Formula; Symmetry; System; Theory; Remark; Work function [eV]; expt.
TaAs; I41md; (110) surface, 6.1 Å film; PBEsol; -; 4.16; -
(0 1 0) PtZrGe₂ surface; Pmn2₁; 6.2 Å thick film; PBE; -; 3.88; -
MgSiTe₃; R3m; freestanding sheet, number of layers: 2; rVV10; doubtful; 4.96; -
(112̄0) VNb₃N₄ surface; P6̄m2; 7.3 Å thick film; PBE; -; 3.53; -
TaSSe; P6₃mc; freestanding sheet, number of layers: 4; vdW-DF-C09; doubtful; 5.74; -
(0 1 0) CrWSi₄ surface; C2/m; 9.4 Å thick film; PBEsol; doubtful; 4.94; -
(1 1 0) ZrSi2-type hafnium disilicide surface; -; 10.7 Å thick film; PBE; -; 3.21; HfSi2 (Cmcm): work function = 4.51 eV (298 K)
(0 0 1) beta-iron monoboride surface; -; 7.9 Å thick film; PBE; -; 4.72; FeB (Pnma): work function = 3.6 eV
Ti2HgSn; Pmmm; (110) surface, 9.7 Å film; r2SCAN; -; 4.27; -
(1 1 0) SbVSe₄ surface; Imma; 5.2 Å thick film; PBEsol; -; 4.79; -
(0 1 0) GaBAl₂As₂Sb₂ surface; Cm; 6.0 Å thick film; PBEsol; -; 5.07; -
(1 0 0) PtSrGe₃ surface; I4mm; 9.0 Å thick film; PBEsol; -; 4.02; -